Computed values

crystal  space group  case  functional  remark  density of states N(E) averaged over approximately EF ± 0.2 eV [states/eV per atom]
rock-salt ScN  Fm-3m  (001) surface, 11.3 Å film  LDA (VWN)  -  0.015
SnGe  P63mc  -  PBE+D3  doubtful  0.041
monoclinic BiTaSe4  P2/m, monoclinic  two-dimensional (2D) nanosheet, 1L  DFT (LDA)  -  0.185
(110)-oriented tetragonal CrSi2 surface  I4/mmm, tetragonal  8.6 Å thick layer  DFT-r2SCAN  doubtful  0.608
D022 TaPd3  I4/mmm  (100) surface, 5.9 Å film  DFT (LDA)  -  0.798
Ti  -  (0001)-oriented slab, ≈9 Å thick, Ti → Ag substitution at the outermost Ti sites  DFT-PBE  -  1.072
(100)-oriented tetragonal Li2BaGa2 surface  I4/mmm, tetragonal  9.9 Å thick layer  DFT-PBEsol  -  0.459
(010)-oriented monoclinic Ba2SrSi6 surface  C2/m, monoclinic  6.0 Å thick layer  DFT (LDA)  -  0.554